Simulation summary

Formula; System; Functional; ⁶⁹Ga quadrupolar coupling constant CQ [MHz]; Voronoi spin population of the atom [electrons]
GaN (gallium(III) nitride); complex of a manganese dopant on a gallium site and a missing nitrogen atom (Mn(Ga)–v(N)), charge +1, spin 2, about Cs symmetry, nucleus: Ga with 3 N at 1.93 to 1.95 Å, 3.26 Å from the atom with the most spin, mean of 2 alike; PBEsol on HSE06 geometries; 41.2; 0.035